Computed values

HSE06 predicts that Pt4AsP6N in P1 has an E_form of -0.58 eV atom⁻¹.
PBEsol predicts that intermetallic LaIrPt in Imma has a volume of 18.9 A^3/atom.
PBEsol predicts that K2ZnGeCl6 in R3 has an elastic tensor component C44 of 3.55 GPa, a Voigt-Reuss-Hill Poisson ratio ν_VRH of 0.278, a longitudinal sound velocity vl (polycrystalline) of 2.021 km s⁻¹, a vt (polycrystal) of 1.120 km s⁻¹ and a Debye temperature derived from elastic moduli of 118.3 K.
HSE06 gives intermetallic MoRu2Ni2 in I4mm ([001]–[110] shear strain: +1.5%) a DOS within ~0.2 eV of EF of 0.802 states/eV per atom, a strain energy per atom of 1.614 meV atom⁻¹ and a shear stress of 2.730 GPa.